Compound; Symmetry; System; Functional; Remark; Result
gaseous GeHMe; -; name: hydrido(methyl)germanium; ωB97X-D3(BJ); -; "zero-point vibrational energy 1.130 eV; lowest harmonic vibrational wavenumber 152 1/cm; highest normal-mode frequency (harmonic) 3158 1/cm"
the aqueous oxidation of the Si-Si bond of Si(SiH3)(OH)2-SiH3 (a cluster model of silicon) by H2O2; -; 3 further explicit waters, etchant at 1 mol/L, multistep oxidation; LC-ωPBE-D3(BJ)/SMD//B3LYP-D4; "this method missed its lab check; the change with temperature is unreliable"; decadic logarithm of the Eyring–Polanyi rate per bond in s⁻¹ at 80 °C with etchant at 1 mol dm⁻³ -4.4
CCCCC* → CCCC* + C* on Si-terminated PtSi(011) (b < a < c setting); -; -; harmonic transition-state theory on rev-vdW-DF2; "this method missed its lab check on barriers; a much lower path may exist"; "log10(k_1/s⁻¹), forward step, T = 200 °C -10.6; log10(k_1/s⁻¹), forward step, T = 300 °C -6.5; log10(k_1/s⁻¹), forward step, T = 400 °C -3.6; log₁₀(k_−1/s⁻¹), reverse step, per site with θ = 1 for each reacting adsorbate, T = 300 °C 1.8"
Si-F cleavage reaction between the OH⁻ anion and halogen-etched silicon in aqueous media (cluster model: Si(SiH3)3-F); -; no further explicit waters, etchant at 1 mol/L, associative path; r²SCAN-D4/SMD//B3LYP-D4; "this method missed its lab check; with so few waters the separated reactants lie too high, so the etchant seems too reactive"; "Gibbs energy of activation at 25 °C taken as the largest increase from the reactants or any preceding minimum 31.5 kJ/mol; decadic logarithm of the Eyring–Polanyi rate per bond in s⁻¹ at 25 °C with etchant at 1 mol dm⁻³ 7.3"
gaseous VH2⁻; -; quintet, anion of: vanadium dihydride; ωB97M-V//ωB97X-D3(BJ); -; spin-state splitting E_triplet − E_quintet (no ZPE) 0.35 eV
SiO2(101) (α-cristobalite, single SiOH: 4.9 nm⁻²); -; "surface O atom (bonded to Si, and to Ga of the adsorbate; accepting an H bond from O; 0.4 Å below the adsorbate-free surface's top heavy atom) beside reacted Ga(NMe2)3 (turned into C6H19GaN3 (with H from the slab, on O)), areal coverage of 0.61 per square nanometer"; HSE06 ΔSCF on r²SCAN+rVV10 geometries; "its lab check passed, but had no case like this; other products may be lower"; "O 1s core-electron binding energy (CEBE) from the adsorbate-free substrate's vacuum level on a scale anchored to one measured line 536.83 eV; oxygen 1s core-electron binding energy shift (ΔCEBE) from the same level in the substrate -1.12 eV"
reaction NiCp2* + H* → Ni(Cp)* + CpH* on Ni/Si-terminated NiSi(111); -; -; rev-vdW-DF2; this method puts whole depositions too far uphill; ΔE_r (each adsorbed species calculated separately) -2.31 eV
NH2 on hydroxylated β-Ga2O3(010) (5.8 terminal and 5.8 bridging OH per nm²); -; molecular adsorption, coverage 0.73 nm⁻²; HSE06-D3//r²SCAN+rVV10; not checked against measurements; binding energy to the surface (negative if bound) -0.78 eV
otherwise H-covered Si(001)-2×1 with unrebonded SB steps; -; reaction CH3* + H* → CH4(g) (recombinative desorption) at two neighbouring atoms of a step's edge (Si-CH3 and Si-H), 4.73 nm² cell; transition-state theory on HSE06-D3(BJ)//r²SCAN+rVV10 with a ωB97M-V cluster correction; "r2SCAN+rVV10 missed its lab check on barriers; a spin crossing wasn't calculated; a state with two lone dangling bonds may have a lower, spin-polarized form"; "log10 of the rate constant in s⁻¹ at 400 °C -10.7; log10 of the rate constant in s⁻¹ at 600 °C -5.3; log10 of the rate constant in s⁻¹ at 800 °C -1.8; log10 of the rate constant in s⁻¹ at 1000 °C 0.5"
2H-WS2 (P63/mmc) with Nb on 4.17% of the W sites (7.7×10²⁰ cm⁻³); -; bulk layered crystal, periodic array of neutral dopants, at the undoped r2SCAN+rVV10 lattice, no spin-orbit coupling; HSE06 on r²SCAN+rVV10 geometries; this method missed its lab check; computed change in the gap between the host-like VBM and CBM on doping -0.087 eV
dissociation of adsorbed CoH(PF3)2 into adsorbed Co(PF3)2 and H on Co(0001); -; -; harmonic transition-state theory on r²SCAN+rVV10//rev-vdW-DF2; "the same calculation in rev-vdW-DF2 missed its lab check on barriers; a bond is so stretched that an adsorbate may be little more than its pieces; a ligand is bound by another atom than usual"; log₁₀(k_−1/s⁻¹), reverse step, per site with θ = 1 for each reacting adsorbate, T = 300 °C 5.4
N adatom overlayer on Al/Ni-terminated NiAl(110); -; simulation cell of 0.94 nm² in the surface plane; rev-vdW-DF2; not checked against measurements; average formation energy per adsorbate at a coverage of 1.1 nm⁻², relative to gas-phase N2 -0.42 eV
amorphous GaZnO_x (Ga/Zn = 1/1); -; "Zn atom (neighbours O at 1.91, 2.00, 2.05 and 2.16 Å; H at 1.76 Å; nearest metal Zn at 2.88 Å; 1.76 Å from the defect) at interstitial H (charge 0; as H on metal; nearest metals Zn at 1.8 Å, Zn at 1.9 Å, Ga at 2.5 Å, Ga at 3.2 Å and Zn at 3.5 Å)"; LAK on r²SCAN geometries; "a learned potential made the glass; the structure isn't a minimum in HSE06; the isotropic part lacks core polarization; this form is never the stable one in HSE06"; "A_iso(⁶⁷Zn) -39.9 MHz; principal value of A(⁶⁷Zn) with the smallest magnitude -25.4 MHz; intermediate-magnitude principal value of the ⁶⁷Zn hyperfine tensor -38.0 MHz; ⁶⁷Zn hyperfine coupling A_zz (largest-magnitude principal value) -56.2 MHz"
H interstitial (H_i) near the interface, nitrided SiO2 on 4H-SiC polar faces; -; 1.1 Å inside amorphous SiO2 from interface 1 between nitrided SiO2 and the (0001) Si face of 4H-SiC, coordinated by 1 C (q = +2) or 1 Si (q = -1); HSE; "one site in one model; this method missed its lab check"; "+1/0 CTL referenced to the 4H-SiC VBM 1.81 eV; E_C − E(+1/0) for 4H-SiC 1.32 eV; (+1/0) charge transition level above the VBM of amorphous SiO2 4.36 eV; E_C − E_t (+1/0, a-SiO2) 3.11 eV; 0/-1 CTL referenced to the 4H-SiC VBM 2.16 eV; E_C − E(0/-1) for 4H-SiC 0.98 eV"
GaCuZr; P6_3/mmc; cell and coordinates from the r²SCAN meta-GGA; r²SCAN with spin–orbit coupling + Boltzmann transport with a constant mean free path; "not checked against measurements; the lattice has imaginary phonons at 295 K in one or more functionals"; "orbital MR (B ⊥ I, Bλ = 100 T nm, three-axis average) 2.2 %; orbital MR (B ⊥ I, Bλ = 1000 T nm, three-axis average) 42 %; longitudinal orbital MR ratio [ρ(B) − ρ(0)]/ρ(0) at Bℓ = 100 T nm, three-axis mean 1.0 %; longitudinal orbital MR ratio [ρ(B) − ρ(0)]/ρ(0) at Bℓ = 1000 T nm, three-axis mean 17 %"
reaction 1/2 [RuCl2(CO)3]2(g) + HCOOH(g) → Ru(s) + CO2(g) + 3 CO(g) + 2 HCl(g); -; -; RPBE//rev-vdW-DF2; this method missed its lab check, putting depositions too far uphill; "reaction energy without zero-point or thermal corrections 2.52 eV; reaction free energy at 200 °C with each gas at 1 bar -0.88 eV; reaction free energy at 300 °C with each gas at 1 bar -1.50 eV; reaction free energy at 400 °C with each gas at 1 bar -2.12 eV"
amorphous In-Ga-Zn oxide (In:Ga:Zn = 3:1:1); -; O atom (neighbours Ga at 2.01 Å (which has 5 O), In at 2.20 Å (5 O), In at 2.20 Å (5 O), In at 2.27 Å (5 O)), defect-free, quenched sample 3; HSE06 ΔSCF on r²SCAN geometries; "not checked against measurements; a learned potential made the glass"; ΔBE(O 1s) relative to the O mean in the defect-free film -0.07 eV
cleavage of the Si–N bond of the silicon nitride cluster model Si(NH2)2F-NHSiH3 by HF in aqueous solution; -; microsolvated by 4 extra waters, 1 mol/L etchant, associative route; PBE0-D3(BJ)/SMD//B3LYP-D4; "this method missed its lab check; in ωB97M-V/SMD it lies below a neighboring minimum, so is no barrier from that side"; G_rel of the 4th TS (H transfer, 25 °C, zero at separated reactants) -43.1 kJ/mol
the gas-phase silylation Zn(C2H5)2 + SiHCl3 → Zn(SiCl3)(C2H5) + C2H6; -; -; CCSD(T)//ωB97X-D3(BJ); not checked against measurements; molar reaction enthalpy Δ_rH at T = 298 K -48.1 kJ/mol
aqueous conversion of [Co(H2O)6]²⁺ (octahedral, quartet) to [Co(H2O)5]²⁺ (trigonal bipyramidal, quartet); -; equation balanced using liquid H2O; ωB97M-V/SMD//B3LYP-D4 with no outer waters; not checked against measurements; change in standard Gibbs free energy at 25 °C 27.5 kJ/mol
WBr adsorbed on W(110); -; -; r²SCAN+rVV10//rev-vdW-DF2; "the same calculation in rev-vdW-DF2 missed its lab check; some starts fell apart, so it may be short-lived"; formation energy referenced to solid W and gas-phase HBr and H2 -0.87 eV
hydroxylated α-Al2O3(0001) (15.3 bridging OH/nm²); -; "band of the O-H stretch of OH bonded to two Al (the higher in wavenumber of 2 such; 3 modes per cell) at the reacting site before the step O-H* + SiMe3(NMe2) → O-SiMe3* + HNMe2, lateral cell size 1.4 nm²"; r²SCAN+rVV10; such values missed their lab check in r2SCAN+rVV10; "intensity-weighted harmonic frequency ΣI_iω_i/ΣI_i 3865 1/cm; fundamental frequency in the Morse oscillator model 3678 1/cm; harmonic frequency with H replaced by D 2813 1/cm"
B19 IrW; -; structure optimized with r2SCAN, axes chosen so that c > a > b; HSE06 + Boltzmann transport with a constant mean free path; the same calculation in r2SCAN missed its lab check; "apparent carrier conc. n_Hall at 295 K (from magnitude of avg. R_H) 4.24 ×10²² cm⁻³; Hall mobility per nm of mean free path at 295 K 1.89 cm²/(V s)"
amorphous Si3N4, surface groups: 4.3 NH2/nm² + 4.3 NH/nm²; -; "reaction Ru(tmm)(CO)3 → Ru(tmm)(CO)2* + CO (Ru(tmm)(CO)3 = tricarbonyl(trimethylenemethane)ruthenium) at a full inhibitor layer of HCOOH (bound by HCOOH + NH2* → CHO2* + NH3; 4.3 per nm²), less one molecule per cell,, at a gas pressure of 10 Pa, in a 1.16 nm² simulation cell"; transition-state theory on rev-vdW-DF2//r²SCAN+rVV10; "not checked against measurements; an unconfirmed saddle; its edge-sharing tetrahedra may be unusually reactive; one patch of a glass that a learned potential made; the separated products may be too high; the slab has a lower form; with estimated vibrations"; "common logarithm of the net per-site reaction rate in s⁻¹ at 150 °C, competition from other reactions ignored -14.1; common logarithm of the net per-site reaction rate in s⁻¹ at 250 °C, competition from other reactions ignored -11.5; common logarithm of the net per-site reaction rate in s⁻¹ at 350 °C, competition from other reactions ignored -9.6"
interstitial H2O (molecular or as 2 OH) in low-density amorphous InGaZnO4 (ρ = 4.75 g/cm³); -; at a site beside a void where it rests at charge 0 as two hydroxyls, with O bonded to Zn at 2.03 Å, Zn at 2.07 Å, In at 2.20 Å, and O bonded to Zn at 1.95 Å, In at 2.19 Å; HISS; "a learned potential made the glass; not checked against measurements, and a related check on crystals missed; one site in one model; includes a lasting rearrangement of the glass"; total energy of the two-hydroxyl configuration minus that of the molecular configuration -0.24 eV
reaction Ti(CH3CH(CH3)O)4(NH2)* → Ti(CH3CH(CH3)O)4* + NH2* on N/Ti-terminated TiN(100); -; -; harmonic transition-state theory on r²SCAN+rVV10//rev-vdW-DF2; the same calculation in rev-vdW-DF2 missed its lab check on barriers; "log10(k_1/s⁻¹), forward step, T = 200 °C 1.5; log10(k_1/s⁻¹), forward step, T = 300 °C 3.5; log10(k_1/s⁻¹), forward step, T = 400 °C 5.0; log₁₀(k_−1/s⁻¹), reverse step, per site with θ = 1 for each reacting adsorbate, T = 300 °C 6.1"
amorphous InZnO_x (In/Zn = 1/1); -; "In atom (bonded to 6 O; 3.96 Å from the defect) at an O vacancy (charge 0; the missing O was bonded to 2 In and 1 Zn; nearest metals In at 1.7 Å, Zn at 2.0 Å, In at 2.2 Å, In at 3.1 Å and Zn at 3.8 Å)"; r²SCAN; "not checked against measurements; a learned potential made the glass; with the core hole its sign may differ"; "In 1s binding energy shift without final-state effects, relative to the In average in the defect-free film -0.21 eV; In 1s BE shift (initial state only, same atom, defective minus pristine) 0.12 eV"
wurtzite Al0.67Sc0.33N with compensating vacancies on 2.08% of the cation sites and compensating vacancies on 2.08% of the N sites; -; stress-free, one quasi-random Al31Sc16N47 cell; r²SCAN+rVV10; -; "volume per cation site 23.09 Å³; c/a ratio 1.513; u_avg (wurtzite internal parameter) 0.4056"
TiSi(210) surface reaction SiBr2I* → SiBrI* + Br* (Si-terminated slab, cell edges b < c < a); -; -; optB88-vdW//rev-vdW-DF2; "the same calculation in rev-vdW-DF2 missed its lab check; the saddle is mainly another motion than the bond's breaking"; barrier height from the adsorbed reactant to the transition state 0.05 eV
zinc-blende aluminum phosphide; -; W_{Al}, charge state +1, 2 unpaired electrons, free-carrier scattering neglected; HSE06 (partly with r²SCAN force constants) + T-matrix and Boltzmann transport; "the same calculation in r2SCAN missed its lab check on dopants that give free carriers; the defect's scattering is probably a little low; leaves out scattering by the defect's spin or reorientation"; "k_L (300 K, defect conc. 1e17 cm⁻³) 104 W/(m K); phononic thermal conductivity at room temperature with 1 × 10¹⁸ defects per cubic centimeter 97.1 W/(m K); κ_L at room temperature with 1 × 10¹⁹ defects/cm³ 75.3 W/(m K); phononic thermal conductivity at room temperature with 1 × 10²⁰ defects per cubic centimeter 36.8 W/(m K); phonon thermal conductivity at room temperature and a defect density of 1 × 10²¹ cm⁻³ 10.4 W/(m K)"
perovskite phase of CaTiO3; -; (110) film at +2% biaxial strain, space group Pna21, pseudocubic axes a ≤ b; DFT-LDA; not checked against measurements; "average polar displacement of Ti along a 0.000 Å; site-averaged Ti polar displacement δ_b 0.000 Å; average polar shift of Ti in the c direction 0.077 Å"
clean anatase TiO2(101) surface; -; ordered monolayer of the carboxylic acid C19H38O2 (R-COOH → RCOO* + H*, R = octadecyl, H* on a surface anion), 3.45 molecules/nm², 2 per cell; BEEF-vdW on rev-vdW-DF2 geometries; "this kind of calculation missed its lab check; such changes were mostly too negative"; change in work function after coating, taken as the vacuum-level step with band bending neglected -1.05 eV